## bare Mo(110), surface Mo atom (bonded to 10 Mo, and to 2 C of the adsorbate; level with the adsorbate-free surface's top heavy atom) beside intact adsorbed W(CO)6, coverage 0.89 per nm²
RPBE ΔSCF on r2SCAN+rVV10 geometries results
remark: its lab check passed, but had no case like this; partly dissociated, with a bond stretched by over 18%
Mo 3d5/2 core-electron binding energy (CEBE) from E_F on a scale anchored to one measured line: 227.59 eV
molybdenum 3d5/2 core-electron binding energy shift (ΔCEBE) from the same level in the substrate: -0.31 eV